We ran r2SCAN, initial state alone on SnPd4 (space group #87) (element: Pd) and found that its mean initial-state estimate of the Pd 3d5/2 binding energy is 335.13 eV and its range of the initial-state estimates of Pd 3d5/2 over the sites is 0.00 eV.